Simulation summary

Q: What does r2SCAN give for monoclinic Sc$_{3}$Hf (space group P2$_{1}$/m, #11)?
A: The average distance d$_{avg}$ from Hf to the 12 nearest atoms is 3.209 Å.